DFT results

formula  case  functional  remark  result
freestanding HfO₂ membrane with (001) faces and 6 cation layers, derived from the antipolar orthorhombic Pbca polymorph  indexed with a = 10.0 Å, b = 5.2 Å, c = 5.0 Å, coverage of 2 HF per 52 Å² on each surface  r2SCAN+rVV10  not checked against measurements  average bond length in cation layer 1 from the surface (averaged over both surfaces) 2.090 Å; average bond length in cation layer 2 from the surface (averaged over both surfaces) 2.133 Å; average bond length in cation layer 3 from the surface (averaged over both surfaces) 2.133 Å
m-ZrO₂ (1̄01) slab in vacuum (P21/c, 8 cation layers)  uncapped, biaxial strain: +3%  r2SCAN+rVV10  not checked against measurements  average bond length in cation layer 1 from the surface (averaged over both surfaces) 2.054 Å; average bond length in cation layer 2 from the surface (averaged over both surfaces) 2.155 Å; average bond length in cation layer 3 from the surface (averaged over both surfaces) 2.187 Å; average bond length in cation layer 4 from the surface (averaged over both surfaces) 2.159 Å
slab model of the orthorhombic Pca21 Hf₀.₅Zr₀.₅O₂ (001) surface (free-standing, 6 cation layers)  slab with 1 O replaced per side in a 26 Å² cell (2 Cl per replaced atom), c as the polar axis, Hf planes alternating with Zr planes, positive/negative faces defined as cut  r2SCAN+rVV10  not checked against measurements; the film left that phase as it relaxed, and what it became depends on the search  average bond length d_avg in cation layer 1 counted from the face on the positive side of the polarization 2.166 Å; average bond length d_avg in cation layer 2 counted from the face on the positive side of the polarization 2.116 Å; average bond length d_avg in cation layer 3 counted from the face on the positive side of the polarization 2.119 Å; average bond length d_avg in cation layer 4 counted from the face on the positive side of the polarization 2.118 Å; average bond length d_avg in cation layer 5 counted from the face on the positive side of the polarization 2.118 Å; average bond length d_avg in cation layer 6 counted from the face on the positive side of the polarization 2.208 Å